Relaxed structures from a DFT study of the reaction N-ZrCl2(NH2)* + NH3 → N-ZrCl(NH2)2* + HCl (co-reactant's ligand exchange; following N-H* + ZrCl4 → N-ZrCl3* + HCl and then N-ZrCl3* + NH3 → N-ZrCl2(NH2)* + HCl; the grafted Zr is bonded to one N and three NH2 of the surface) on β-Si3N4(0001) with 6.0 NH2 and 6.0 NH per nm²

They can include metastable forms, forms that only their symmetry keeps from distorting, and reference structures, such as a clean host or a free molecule. Many lattices were held, and may come from another functional. Learned potentials proposed many of the starting structures, and made any amorphous part.

A slab (3 Cl, 44 H, 69 N, 45 Si and 1 Zr atoms), relaxed in r2SCAN+rVV10 with the first 60 atoms held:
162
Lattice="13.1581 0 0 -6.5791 11.3953 0 0 0 22.5" pbc="T T F"
H 10.907 0.976 6
H 6.859 1.361 6
H 1.971 1.461 6
H 4.328 4.775 6
H 0.28 5.159 6
H 8.55 5.26 6
H -2.251 8.573 6
H 6.859 8.958 6
H 1.971 9.058 6
H 4.546 1.866 6.36
H -0.657 2.727 6.36
H 9.268 3.005 6.359
H -2.033 5.664 6.36
H 5.922 6.525 6.36
H 2.69 6.803 6.359
H 4.546 9.463 6.36
H -0.657 10.323 6.36
H -3.89 10.602 6.359
N 8.772 0 7.197
Si 10.487 0.212 7.197
Si 7.731 1.378 7.197
Si 1.52 2.207 7.197
N -0.203 2.392 7.197
N 4.609 2.426 7.197
N 8.752 2.779 7.197
N 2.193 3.798 7.197
Si 3.908 4.011 7.197
Si 1.152 5.177 7.197
Si 8.099 6.006 7.197
N -1.97 6.225 7.197
N 6.376 6.19 7.197
N 2.173 6.577 7.197
N -4.386 7.597 7.197
Si -2.672 7.809 7.197
Si 7.731 8.975 7.197
Si 1.52 9.804 7.197
N -0.203 9.989 7.197
N 4.609 10.023 7.197
N -4.406 10.375 7.197
N 4.386 0 8.649
N 10.985 1.02 8.649
N 1.97 1.372 8.649
N 6.782 1.406 8.649
Si 5.059 1.591 8.649
Si -1.152 2.42 8.649
Si 9.251 3.586 8.649
N -2.193 3.798 8.649
N 4.406 4.818 8.649
N 0.203 5.205 8.649
N 8.549 5.171 8.649
Si -1.52 5.39 8.649
Si 5.427 6.218 8.649
Si 2.672 7.384 8.649
N 4.386 7.597 8.649
N -2.173 8.617 8.649
N 1.97 8.969 8.649
N 6.782 9.003 8.649
Si 5.059 9.188 8.649
Si -1.152 10.017 8.649
Si -3.908 11.183 8.649
N 8.773 0.002 10.112
Si 10.494 0.202 10.099
Si 7.737 1.389 10.095
Si 1.503 2.21 10.102
N -0.222 2.401 10.095
N 4.614 2.413 10.094
N 8.753 2.794 10.101
N 2.191 3.798 10.123
Si 3.91 3.999 10.101
Si 1.155 5.185 10.104
Si 8.088 6.005 10.103
N -1.961 6.215 10.1
N 6.363 6.187 10.095
N 2.187 6.579 10.09
N -4.381 7.595 10.123
Si -2.663 7.802 10.1
Si 7.741 8.982 10.099
Si 1.506 9.81 10.08
N -0.219 9.993 10.108
N 4.622 10.011 10.097
N -4.401 10.389 10.098
N 10.989 1.009 11.547
N 6.781 1.395 11.544
Si 2.683 7.384 11.546
N 2.007 8.97 11.503
Si 5.085 9.175 11.549
N 1.948 1.386 11.558
Si 5.063 1.584 11.553
Si -1.174 2.42 11.553
Si 9.229 3.599 11.573
N 4.414 4.793 11.556
N 0.213 5.219 11.559
N 8.528 5.176 11.561
Si -1.506 5.395 11.57
Si 5.424 6.194 11.559
N -2.18 8.622 11.551
N 6.801 8.998 11.552
Si -1.146 10.014 11.598
Si -3.916 11.208 11.554
N 4.382 0.001 11.654
N 10.949 3.808 11.665
N 4.398 7.587 11.652
N -0.181 2.416 12.936
N 6.422 6.198 12.946
N 2.165 6.545 12.943
Si 1.556 9.816 12.917
N 4.6 10.061 12.929
N -4.428 10.335 12.932
Si 10.499 0.232 13.015
Si 7.719 1.319 12.989
Si 1.51 2.224 13.02
N 4.555 2.438 12.95
N 8.704 2.72 12.959
Si 3.894 4.022 13.022
Si 1.14 5.17 13.029
Si 8.116 6.003 13.028
N -1.991 6.288 12.954
Si -2.703 7.835 12.987
Si 7.716 8.965 13.023
N -0.143 9.962 12.981
N 2.219 11.384 13.09
N 2.191 3.804 13.154
N 8.759 7.6 13.152
H 4.082 1.8 13.595
H 9.464 2.669 13.641
H -0.528 3.073 13.636
H 2.925 6.479 13.624
H 6.052 6.835 13.649
H -2.37 5.655 13.66
H 4.419 9.444 13.713
H -3.913 10.629 13.755
N 6.714 1.118 14.415
N 10.859 1.101 14.449
N 2.017 1.425 14.445
H 5.893 1.72 14.411
N 4.322 4.929 14.425
N 0.163 5.077 14.444
N 8.7 5.2 14.433
H 1.678 8.068 14.536
N -2.204 8.675 14.466
N 6.758 8.919 14.458
N 1.795 9.074 14.466
H 8.394 4.256 14.621
H 5.305 5.082 14.603
H 11.812 1.344 14.676
H -0.385 5.885 14.707
H 6.219 9.739 14.701
H 1.609 0.559 14.757
H -2.992 9.144 14.906
H -1.923 7.962 15.148
H 2.462 9.419 15.144
Zr -0.35 10.11 15.076
H 2.331 1.975 15.229
H 10.319 0.844 15.269
H 7.237 1.299 15.274
H 3.843 4.647 15.272
H 0.665 4.742 15.258
H 8.74 5.752 15.279
H 7.234 8.555 15.274
Cl -2.269 11.267 16.084
Cl -0.232 8.078 16.571
Cl 1.294 11.059 16.767

A slab (3 Cl, 44 H, 69 N, 45 Si and 1 Zr atoms), relaxed in r2SCAN+rVV10 with the first 60 atoms held:
162
Lattice="13.1581 0 0 -6.5791 11.3953 0 0 0 25" pbc="T T F"
H 10.907 0.976 6
H 6.859 1.361 6
H 1.971 1.461 6
H 4.328 4.775 6
H 0.28 5.159 6
H 8.55 5.26 6
H -2.251 8.573 6
H 6.859 8.958 6
H 1.971 9.058 6
H 4.546 1.866 6.36
H -0.657 2.727 6.36
H 9.268 3.005 6.359
H -2.033 5.664 6.36
H 5.922 6.525 6.36
H 2.69 6.803 6.359
H 4.546 9.463 6.36
H -0.657 10.323 6.36
H -3.89 10.602 6.359
N 8.772 0 7.197
Si 10.487 0.212 7.197
Si 7.731 1.378 7.197
Si 1.52 2.207 7.197
N -0.203 2.392 7.197
N 4.609 2.426 7.197
N 8.752 2.779 7.197
N 2.193 3.798 7.197
Si 3.908 4.011 7.197
Si 1.152 5.177 7.197
Si 8.099 6.006 7.197
N -1.97 6.225 7.197
N 6.376 6.19 7.197
N 2.173 6.577 7.197
N -4.386 7.597 7.197
Si -2.672 7.809 7.197
Si 7.731 8.975 7.197
Si 1.52 9.804 7.197
N -0.203 9.989 7.197
N 4.609 10.023 7.197
N -4.406 10.375 7.197
N 4.386 0 8.649
N 10.985 1.02 8.649
N 1.97 1.372 8.649
N 6.782 1.406 8.649
Si 5.059 1.591 8.649
Si -1.152 2.42 8.649
Si 9.251 3.586 8.649
N -2.193 3.798 8.649
N 4.406 4.818 8.649
N 0.203 5.205 8.649
N 8.549 5.171 8.649
Si -1.52 5.39 8.649
Si 5.427 6.218 8.649
Si 2.672 7.384 8.649
N 4.386 7.597 8.649
N -2.173 8.617 8.649
N 1.97 8.969 8.649
N 6.782 9.003 8.649
Si 5.059 9.188 8.649
Si -1.152 10.017 8.649
Si -3.908 11.183 8.649
N 8.772 0.002 10.113
Si 10.494 0.201 10.099
Si 7.737 1.389 10.095
Si 1.503 2.21 10.102
N -0.223 2.402 10.095
N 4.614 2.413 10.093
N 8.754 2.794 10.101
N 2.191 3.798 10.125
Si 3.91 3.999 10.101
Si 1.155 5.185 10.104
Si 8.088 6.005 10.104
N -1.959 6.216 10.1
N 6.363 6.187 10.095
N 2.188 6.579 10.09
N -4.381 7.595 10.125
Si -2.662 7.803 10.1
Si 7.741 8.982 10.1
Si 1.506 9.809 10.08
N -0.219 9.992 10.107
N 4.622 10.011 10.097
N -4.4 10.389 10.098
N 10.989 1.009 11.547
N 6.782 1.395 11.543
Si 2.684 7.384 11.545
N 2.007 8.969 11.503
Si 5.085 9.175 11.549
N 1.948 1.386 11.557
Si 5.063 1.584 11.553
Si -1.174 2.419 11.554
Si 9.229 3.599 11.573
N 4.415 4.793 11.557
N 0.213 5.22 11.559
N 8.528 5.176 11.561
Si -1.505 5.395 11.57
Si 5.425 6.194 11.559
N -2.18 8.622 11.552
N 6.802 9 11.553
Si -1.146 10.013 11.597
Si -3.915 11.208 11.553
N 4.383 0.001 11.652
N 10.949 3.808 11.666
N 4.399 7.587 11.651
N -0.181 2.416 12.936
N 4.554 2.438 12.949
N 6.423 6.199 12.945
N 2.167 6.544 12.942
Si 1.556 9.814 12.916
N 4.599 10.06 12.929
N -4.425 10.335 12.931
Si 10.498 0.231 13.014
Si 7.72 1.318 12.988
Si 1.51 2.224 13.02
N 8.704 2.72 12.958
Si 3.894 4.022 13.022
Si 1.14 5.17 13.029
Si 8.117 6.004 13.028
N -1.99 6.288 12.954
Si -2.701 7.836 12.988
Si 7.718 8.966 13.023
N -0.143 9.963 12.981
N 2.219 11.383 13.09
N 2.191 3.804 13.155
N 8.76 7.601 13.153
H 4.08 1.8 13.593
H 9.464 2.668 13.64
H -0.527 3.073 13.636
H 2.927 6.478 13.623
H 6.054 6.838 13.648
H -2.371 5.655 13.659
H 4.415 9.443 13.711
H -3.908 10.628 13.754
N 6.713 1.12 14.414
N 10.859 1.101 14.448
N 2.018 1.424 14.443
H 5.891 1.722 14.404
N 4.323 4.929 14.425
N 0.164 5.077 14.443
N 8.701 5.2 14.432
H 1.676 8.067 14.535
N -2.201 8.677 14.467
N 6.76 8.922 14.46
N 1.795 9.072 14.465
H 8.395 4.256 14.617
H 5.306 5.084 14.601
H 11.812 1.343 14.674
H -0.389 5.884 14.703
H 6.217 9.741 14.697
H 1.61 0.556 14.753
H -2.99 9.141 14.91
H -1.915 7.964 15.147
H 2.463 9.416 15.143
Zr -0.346 10.117 15.076
H 2.327 1.974 15.23
H 10.321 0.844 15.269
H 7.234 1.307 15.272
H 3.847 4.646 15.272
H 0.665 4.746 15.259
H 8.732 5.752 15.279
H 7.243 8.571 15.277
Cl -2.264 11.27 16.087
Cl -0.233 8.092 16.578
Cl 1.305 11.067 16.76

A slab (2 Cl, 46 H, 70 N, 45 Si and 1 Zr atoms), relaxed in r2SCAN+rVV10 with the first 60 atoms held:
164
Lattice="13.1581 0 0 -6.5791 11.3953 0 0 0 25" pbc="T T F"
H 10.907 0.976 6
H 6.859 1.361 6
H 1.971 1.461 6
H 4.328 4.775 6
H 0.28 5.159 6
H 8.55 5.26 6
H -2.251 8.573 6
H 6.859 8.958 6
H 1.971 9.058 6
H 4.546 1.866 6.36
H -0.657 2.727 6.36
H 9.268 3.005 6.359
H -2.033 5.664 6.36
H 5.922 6.525 6.36
H 2.69 6.803 6.359
H 4.546 9.463 6.36
H -0.657 10.323 6.36
H -3.89 10.602 6.359
N 8.772 0 7.197
Si 10.487 0.212 7.197
Si 7.731 1.378 7.197
Si 1.52 2.207 7.197
N -0.203 2.392 7.197
N 4.609 2.426 7.197
N 8.752 2.779 7.197
N 2.193 3.798 7.197
Si 3.908 4.011 7.197
Si 1.152 5.177 7.197
Si 8.099 6.006 7.197
N -1.97 6.225 7.197
N 6.376 6.19 7.197
N 2.173 6.577 7.197
N -4.386 7.597 7.197
Si -2.672 7.809 7.197
Si 7.731 8.975 7.197
Si 1.52 9.804 7.197
N -0.203 9.989 7.197
N 4.609 10.023 7.197
N -4.406 10.375 7.197
N 4.386 0 8.649
N 10.985 1.02 8.649
N 1.97 1.372 8.649
N 6.782 1.406 8.649
Si 5.059 1.591 8.649
Si -1.152 2.42 8.649
Si 9.251 3.586 8.649
N -2.193 3.798 8.649
N 4.406 4.818 8.649
N 0.203 5.205 8.649
N 8.549 5.171 8.649
Si -1.52 5.39 8.649
Si 5.427 6.218 8.649
Si 2.672 7.384 8.649
N 4.386 7.597 8.649
N -2.173 8.617 8.649
N 1.97 8.969 8.649
N 6.782 9.003 8.649
Si 5.059 9.188 8.649
Si -1.152 10.017 8.649
Si -3.908 11.183 8.649
N 8.771 0.002 10.113
Si 10.492 0.201 10.099
Si 7.736 1.389 10.096
Si 1.503 2.209 10.103
N -0.222 2.4 10.095
N 4.615 2.413 10.093
N 8.754 2.794 10.1
N 2.191 3.798 10.125
Si 3.91 3.998 10.101
Si 1.156 5.185 10.104
Si 8.088 6.005 10.103
N -1.96 6.215 10.099
N 6.363 6.186 10.095
N 2.188 6.58 10.091
N -4.383 7.595 10.126
Si -2.663 7.803 10.1
Si 7.742 8.984 10.1
Si 1.505 9.809 10.082
N -0.22 9.99 10.107
N 4.622 10.012 10.096
N -4.401 10.39 10.098
N 10.987 1.007 11.548
N 6.782 1.399 11.546
Si 2.684 7.388 11.545
N 2.009 8.973 11.507
Si 5.084 9.177 11.549
N 1.946 1.384 11.558
Si 5.063 1.583 11.553
Si -1.173 2.417 11.554
Si 9.231 3.599 11.571
N 4.413 4.795 11.556
N 0.215 5.219 11.559
N 8.528 5.176 11.561
Si -1.504 5.393 11.566
Si 5.424 6.195 11.559
N -2.185 8.62 11.552
N 6.802 9.005 11.554
Si -1.147 10.01 11.599
Si -3.914 11.207 11.555
N 4.382 0 11.651
N 10.951 3.806 11.662
N 4.399 7.588 11.652
N -0.179 2.414 12.937
N 4.553 2.439 12.947
N 6.422 6.201 12.945
N -1.99 6.283 12.947
N 2.166 6.548 12.944
Si 1.541 9.816 12.921
N 4.596 10.06 12.929
N -4.418 10.331 12.935
Si 10.492 0.23 13.015
Si 7.717 1.325 12.993
Si 1.512 2.222 13.022
N 8.711 2.72 12.955
Si 3.892 4.022 13.019
Si 1.141 5.174 13.029
Si 8.117 6.002 13.027
Si -2.702 7.83 12.989
Si 7.719 8.966 13.021
N -0.149 9.956 12.976
N 2.212 11.384 13.096
N 2.189 3.806 13.157
N 8.759 7.599 13.16
H 4.079 1.801 13.591
H 9.47 2.67 13.638
H -0.535 3.06 13.641
H 2.928 6.48 13.623
H 6.056 6.844 13.645
H -2.348 5.652 13.664
H 4.414 9.442 13.711
H -3.834 10.548 13.737
N 10.861 1.098 14.45
N 6.717 1.155 14.424
N 2.027 1.431 14.444
H 5.911 1.776 14.42
N 4.324 4.927 14.425
N 8.695 5.195 14.433
N 0.173 5.097 14.454
H 1.656 8.077 14.538
N -2.192 8.645 14.474
N 6.753 8.923 14.456
N 1.778 9.083 14.481
H 8.388 4.249 14.611
H 5.309 5.083 14.591
H 1.696 0.524 14.729
H 11.818 1.323 14.675
H -0.336 5.924 14.739
H 6.219 9.751 14.683
H -1.673 7.958 15.041
H -2.988 8.934 15.036
H 2.478 9.421 15.129
Zr -0.373 10.132 15.09
H 2.343 1.97 15.234
H 10.32 0.843 15.27
H 7.252 1.322 15.278
H 3.861 4.622 15.273
H 0.672 4.721 15.251
H 8.714 5.745 15.281
H 7.247 8.591 15.276
Cl -2.313 11.233 16.147
N -0.269 8.369 16.305
H 0.601 8.251 16.814
Cl 1.309 11.089 16.794
H -0.999 8.306 17.015

A slab (2 Cl, 46 H, 70 N, 45 Si and 1 Zr atoms), relaxed in r2SCAN+rVV10 with the first 60 atoms held:
164
Lattice="13.1581 0 0 -6.5791 11.3953 0 0 0 25" pbc="T T F"
H 10.907 0.976 6
H 6.859 1.361 6
H 1.971 1.461 6
H 4.328 4.775 6
H 0.28 5.159 6
H 8.55 5.26 6
H -2.251 8.573 6
H 6.859 8.958 6
H 1.971 9.058 6
H 4.546 1.866 6.36
H -0.657 2.727 6.36
H 9.268 3.005 6.359
H -2.033 5.664 6.36
H 5.922 6.525 6.36
H 2.69 6.803 6.359
H 4.546 9.463 6.36
H -0.657 10.323 6.36
H -3.89 10.602 6.359
N 8.772 0 7.197
Si 10.487 0.212 7.197
Si 7.731 1.378 7.197
Si 1.52 2.207 7.197
N -0.203 2.392 7.197
N 4.609 2.426 7.197
N 8.752 2.779 7.197
N 2.193 3.798 7.197
Si 3.908 4.011 7.197
Si 1.152 5.177 7.197
Si 8.099 6.006 7.197
N -1.97 6.225 7.197
N 6.376 6.19 7.197
N 2.173 6.577 7.197
N -4.386 7.597 7.197
Si -2.672 7.809 7.197
Si 7.731 8.975 7.197
Si 1.52 9.804 7.197
N -0.203 9.989 7.197
N 4.609 10.023 7.197
N -4.406 10.375 7.197
N 4.386 0 8.649
N 10.985 1.02 8.649
N 1.97 1.372 8.649
N 6.782 1.406 8.649
Si 5.059 1.591 8.649
Si -1.152 2.42 8.649
Si 9.251 3.586 8.649
N -2.193 3.798 8.649
N 4.406 4.818 8.649
N 0.203 5.205 8.649
N 8.549 5.171 8.649
Si -1.52 5.39 8.649
Si 5.427 6.218 8.649
Si 2.672 7.384 8.649
N 4.386 7.597 8.649
N -2.173 8.617 8.649
N 1.97 8.969 8.649
N 6.782 9.003 8.649
Si 5.059 9.188 8.649
Si -1.152 10.017 8.649
Si -3.908 11.183 8.649
N 8.775 0.003 10.113
Si 10.495 0.203 10.099
Si 7.738 1.388 10.098
Si 1.508 2.209 10.107
N -0.219 2.403 10.098
N 4.615 2.413 10.098
N 8.757 2.795 10.1
N 2.191 3.8 10.126
Si 3.911 3.999 10.103
Si 1.155 5.187 10.103
Si 8.085 6.005 10.1
N -1.958 6.22 10.103
N 6.36 6.179 10.095
N 2.185 6.581 10.092
N -4.384 7.592 10.116
Si -2.668 7.804 10.095
Si 7.736 8.978 10.095
Si 1.508 9.809 10.082
N -0.217 9.99 10.103
N 4.619 10.011 10.094
N -4.403 10.384 10.097
N 10.998 1.013 11.547
Si 2.676 7.389 11.548
N -2.198 8.632 11.542
N 2.002 8.973 11.51
N 6.784 8.957 11.533
Si 5.076 9.166 11.54
N 1.958 1.388 11.57
N 6.788 1.397 11.552
Si 5.068 1.575 11.554
Si -1.169 2.428 11.558
Si 9.237 3.605 11.565
N 4.414 4.787 11.562
N 0.215 5.232 11.563
N 8.53 5.179 11.556
Si -1.504 5.411 11.578
Si 5.42 6.192 11.559
N 4.389 7.581 11.65
Si -1.144 10.013 11.592
Si -3.918 11.196 11.558
N -2.198 11.393 11.635
N -2.202 3.821 11.668
N 8.725 2.727 12.946
N 6.414 6.195 12.949
Si 1.528 9.823 12.923
N 4.601 10.057 12.921
N -4.463 10.35 12.941
Si 10.495 0.226 13.005
Si 7.734 1.332 12.996
Si 1.506 2.23 13.024
N -0.184 2.442 12.952
N 4.573 2.436 12.953
Si 3.902 4.013 13.029
Si 1.154 5.171 13.022
Si 8.11 6.009 13.015
N -1.994 6.304 12.978
N 2.17 6.549 12.952
Si -2.707 7.855 12.983
Si 7.701 8.966 13.004
N -0.161 9.961 12.973
N 2.199 3.805 13.142
N 8.755 7.604 13.138
N 2.22 11.383 13.083
H 9.485 2.669 13.628
H -0.503 3.159 13.608
H -2.444 5.668 13.642
H 2.933 6.484 13.628
H 6.058 6.854 13.641
H 4.34 1.805 13.715
H 4.389 9.434 13.693
H -4.644 11.04 13.692
H -2.952 9.697 14.176
N 10.86 1.105 14.435
N 4.327 4.902 14.445
N 0.159 5.073 14.429
N 8.707 5.205 14.421
N -2.314 8.906 14.363
N 6.732 8.914 14.435
N 6.827 1.148 14.473
N 1.79 1.306 14.452
N 1.779 9.095 14.479
H 11.807 1.404 14.611
H 6.072 1.801 14.645
H 8.41 4.25 14.571
H 5.311 5.079 14.596
H -0.476 5.844 14.585
H 1.657 8.092 14.563
H 6.188 9.738 14.651
H 2.668 1.256 14.957
H 1.025 1.291 15.112
H 2.457 9.446 15.143
Zr -0.404 10.052 15.114
H -2.671 8.509 15.231
H 10.372 0.825 15.278
H 7.441 1.168 15.289
H 3.892 4.551 15.29
H 0.663 4.843 15.277
H 8.643 5.742 15.277
H 7.249 8.619 15.255
Cl 4.347 0.128 16.029
H -0.99 7.488 16.172
N -0.523 8.374 16.321
Cl 1.193 10.882 16.929
H 0.033 8.312 17.166

A slab (2 Cl, 46 H, 70 N, 45 Si and 1 Zr atoms), relaxed in r2SCAN+rVV10 with the first 60 atoms held:
164
Lattice="13.1581 0 0 -6.5791 11.3953 0 0 0 25" pbc="T T F"
H 10.907 0.976 6
H 6.859 1.361 6
H 1.971 1.461 6
H 4.328 4.775 6
H 0.28 5.159 6
H 8.55 5.26 6
H -2.251 8.573 6
H 6.859 8.958 6
H 1.971 9.058 6
H 4.546 1.866 6.36
H -0.657 2.727 6.36
H 9.268 3.005 6.359
H -2.033 5.664 6.36
H 5.922 6.525 6.36
H 2.69 6.803 6.359
H 4.546 9.463 6.36
H -0.657 10.323 6.36
H -3.89 10.602 6.359
N 8.772 0 7.197
Si 10.487 0.212 7.197
Si 7.731 1.378 7.197
Si 1.52 2.207 7.197
N -0.203 2.392 7.197
N 4.609 2.426 7.197
N 8.752 2.779 7.197
N 2.193 3.798 7.197
Si 3.908 4.011 7.197
Si 1.152 5.177 7.197
Si 8.099 6.006 7.197
N -1.97 6.225 7.197
N 6.376 6.19 7.197
N 2.173 6.577 7.197
N -4.386 7.597 7.197
Si -2.672 7.809 7.197
Si 7.731 8.975 7.197
Si 1.52 9.804 7.197
N -0.203 9.989 7.197
N 4.609 10.023 7.197
N -4.406 10.375 7.197
N 4.386 0 8.649
N 10.985 1.02 8.649
N 1.97 1.372 8.649
N 6.782 1.406 8.649
Si 5.059 1.591 8.649
Si -1.152 2.42 8.649
Si 9.251 3.586 8.649
N -2.193 3.798 8.649
N 4.406 4.818 8.649
N 0.203 5.205 8.649
N 8.549 5.171 8.649
Si -1.52 5.39 8.649
Si 5.427 6.218 8.649
Si 2.672 7.384 8.649
N 4.386 7.597 8.649
N -2.173 8.617 8.649
N 1.97 8.969 8.649
N 6.782 9.003 8.649
Si 5.059 9.188 8.649
Si -1.152 10.017 8.649
Si -3.908 11.183 8.649
N 8.772 0.001 10.115
Si 10.493 0.199 10.101
Si 7.737 1.388 10.093
Si 1.502 2.209 10.101
N -0.222 2.396 10.097
N 4.612 2.416 10.089
N 8.755 2.792 10.097
N 2.191 3.798 10.129
Si 3.91 4.001 10.1
Si 1.156 5.186 10.103
Si 8.089 6.005 10.103
N -1.96 6.214 10.098
N 6.364 6.189 10.094
N 2.188 6.581 10.091
N -4.38 7.596 10.129
Si -2.659 7.804 10.104
Si 7.741 8.982 10.1
Si 1.503 9.807 10.087
N -0.221 9.993 10.105
N 4.624 10.01 10.098
N -4.402 10.389 10.097
N 6.78 1.407 11.537
Si 5.062 1.585 11.544
Si 2.681 7.391 11.547
N 1.99 8.968 11.517
N 4.378 0.005 11.643
N 10.992 0.998 11.554
N 1.946 1.381 11.559
Si -1.173 2.408 11.558
Si 9.23 3.593 11.569
N 4.415 4.798 11.555
N 0.212 5.217 11.557
N 8.529 5.172 11.559
Si -1.508 5.382 11.56
Si 5.425 6.2 11.558
N -2.17 8.616 11.559
N 6.806 9.011 11.558
Si 5.086 9.179 11.554
Si -1.142 10.02 11.602
Si -3.913 11.203 11.552
N 10.951 3.796 11.658
N 4.398 7.591 11.651
N -0.178 2.414 12.944
N 4.539 2.441 12.935
N 6.426 6.208 12.942
N -2.002 6.257 12.946
N 2.172 6.535 12.937
Si 1.525 9.806 12.943
N 4.594 10.054 12.939
N -4.41 10.333 12.942
Si 10.487 0.224 13.022
Si 7.719 1.315 12.982
Si 1.514 2.224 13.01
N 8.713 2.711 12.951
Si 3.891 4.029 13.018
Si 1.139 5.171 13.024
Si 8.121 6.005 13.024
Si -2.683 7.817 12.995
Si 7.728 8.962 13.024
N -0.157 10.02 12.98
N 2.209 11.374 13.104
N 2.187 3.804 13.166
N -4.386 7.599 13.157
H 4.034 1.811 13.562
H 9.475 2.649 13.63
H -0.52 3.083 13.635
H -2.428 5.624 13.627
H 2.927 6.481 13.625
H 6.068 6.861 13.637
H 4.345 9.425 13.694
H -3.792 10.517 13.727
H 5.883 1.819 14.318
N 6.682 1.189 14.392
N 2.057 1.415 14.448
N 4.331 4.928 14.422
N 0.157 5.087 14.439
N 8.704 5.192 14.425
N 10.844 1.104 14.451
H 1.635 8.04 14.545
N -2.127 8.598 14.473
N 6.759 8.904 14.452
N 1.763 9.043 14.48
H 8.405 4.243 14.597
H 5.315 5.104 14.574
H -0.489 5.843 14.614
H 1.636 0.517 14.651
H 11.797 1.34 14.684
H 6.177 9.7 14.672
H -2.88 9.042 14.992
H -1.765 7.888 15.113
Zr -0.401 10.261 15.106
H 2.409 9.39 15.177
H 10.293 0.85 15.265
H 7.191 1.4 15.252
H 1.99 2.012 15.264
H 3.882 4.624 15.276
H 0.667 4.867 15.285
H 8.73 5.736 15.277
H 7.235 8.564 15.279
H 3.986 0.616 15.484
N -2.085 11.205 15.831
H -2.469 10.946 16.735
Cl 1.42 11.216 16.675
Cl -0.409 8.455 16.863

A slab (2 Cl, 46 H, 70 N, 45 Si and 1 Zr atoms), relaxed in r2SCAN+rVV10 with the first 60 atoms held:
164
Lattice="13.1581 0 0 -6.5791 11.3953 0 0 0 25" pbc="T T F"
H 10.907 0.976 6
H 6.859 1.361 6
H 1.971 1.461 6
H 4.328 4.775 6
H 0.28 5.159 6
H 8.55 5.26 6
H -2.251 8.573 6
H 6.859 8.958 6
H 1.971 9.058 6
H 4.546 1.866 6.36
H -0.657 2.727 6.36
H 9.268 3.005 6.359
H -2.033 5.664 6.36
H 5.922 6.525 6.36
H 2.69 6.803 6.359
H 4.546 9.463 6.36
H -0.657 10.323 6.36
H -3.89 10.602 6.359
N 8.772 0 7.197
Si 10.487 0.212 7.197
Si 7.731 1.378 7.197
Si 1.52 2.207 7.197
N -0.203 2.392 7.197
N 4.609 2.426 7.197
N 8.752 2.779 7.197
N 2.193 3.798 7.197
Si 3.908 4.011 7.197
Si 1.152 5.177 7.197
Si 8.099 6.006 7.197
N -1.97 6.225 7.197
N 6.376 6.19 7.197
N 2.173 6.577 7.197
N -4.386 7.597 7.197
Si -2.672 7.809 7.197
Si 7.731 8.975 7.197
Si 1.52 9.804 7.197
N -0.203 9.989 7.197
N 4.609 10.023 7.197
N -4.406 10.375 7.197
N 4.386 0 8.649
N 10.985 1.02 8.649
N 1.97 1.372 8.649
N 6.782 1.406 8.649
Si 5.059 1.591 8.649
Si -1.152 2.42 8.649
Si 9.251 3.586 8.649
N -2.193 3.798 8.649
N 4.406 4.818 8.649
N 0.203 5.205 8.649
N 8.549 5.171 8.649
Si -1.52 5.39 8.649
Si 5.427 6.218 8.649
Si 2.672 7.384 8.649
N 4.386 7.597 8.649
N -2.173 8.617 8.649
N 1.97 8.969 8.649
N 6.782 9.003 8.649
Si 5.059 9.188 8.649
Si -1.152 10.017 8.649
Si -3.908 11.183 8.649
N 8.777 0.004 10.115
Si 10.497 0.204 10.101
Si 7.74 1.389 10.095
Si 1.507 2.209 10.107
N -0.219 2.401 10.101
N 4.614 2.415 10.095
N 8.761 2.794 10.101
N 2.19 3.799 10.125
Si 3.909 4 10.102
Si 1.154 5.186 10.105
Si 8.085 6.004 10.101
N -1.957 6.219 10.104
N 6.36 6.178 10.095
N 2.184 6.581 10.091
N -4.384 7.591 10.115
Si -2.668 7.803 10.094
Si 7.735 8.975 10.093
Si 1.51 9.81 10.085
N -0.215 9.993 10.1
N 4.616 10.011 10.094
N -4.404 10.383 10.097
N 6.785 1.395 11.544
Si 5.065 1.579 11.549
Si 2.673 7.387 11.549
N -2.202 8.641 11.536
N 6.778 8.95 11.527
N 2.002 8.973 11.514
Si 5.072 9.163 11.539
N 4.378 0.001 11.636
N 11.002 1.012 11.552
N 1.962 1.387 11.569
Si -1.163 2.426 11.568
Si 9.24 3.603 11.57
N 4.412 4.788 11.561
N 0.215 5.226 11.563
N 8.534 5.177 11.555
Si -1.502 5.413 11.581
Si 5.421 6.191 11.56
Si -1.146 10.02 11.581
Si -3.921 11.193 11.557
N -2.198 3.819 11.68
N 4.387 7.578 11.651
N 4.57 2.443 12.947
N 8.716 2.724 12.95
N 6.421 6.186 12.947
Si 1.536 9.814 12.936
N 4.6 10.053 12.922
N -4.486 10.352 12.938
Si 10.497 0.223 13.008
Si 7.732 1.324 12.983
Si 1.523 2.229 13.023
N -0.171 2.436 12.965
Si 3.896 4.021 13.029
Si 1.143 5.179 13.031
Si 8.118 6.006 13.017
N -1.975 6.323 12.971
N 2.159 6.555 12.951
Si -2.705 7.861 12.977
Si 7.693 8.956 12.996
N -0.156 9.973 12.961
N 2.193 3.811 13.145
N 8.757 7.604 13.128
N 2.22 11.381 13.088
H 9.474 2.67 13.634
H -0.498 3.154 13.616
H 2.911 6.509 13.639
H 6.058 6.831 13.647
H 4.306 1.8 13.689
H -2.352 5.694 13.681
H 4.374 9.429 13.689
H -4.72 11.042 13.672
H -3.058 9.675 14.182
N 6.781 1.141 14.442
N 10.866 1.099 14.439
N 1.86 1.293 14.448
N 4.324 4.911 14.441
N 0.164 5.078 14.447
N 8.715 5.211 14.423
N -2.357 8.936 14.353
N 6.733 8.903 14.433
H 6.023 1.809 14.538
N 1.789 9.112 14.497
H 11.82 1.367 14.625
H 8.415 4.266 14.611
H 5.304 5.079 14.621
H 1.651 8.118 14.636
H -0.378 5.893 14.71
H 6.186 9.722 14.661
H 2.799 1.115 14.806
Zr -0.478 10.133 15.05
H 1.252 1.515 15.227
H -2.621 8.457 15.214
H 7.24 8.583 15.249
H 2.433 9.5 15.174
H 10.362 0.833 15.276
H 7.373 1.212 15.273
H 3.835 4.634 15.282
H 0.682 4.761 15.258
H 8.754 5.764 15.269
N -2.095 11.339 15.724
H -2.926 10.891 16.103
H 4.754 0.651 16.406
Cl -0.487 8.006 16.403
Cl 1.045 11.022 16.916
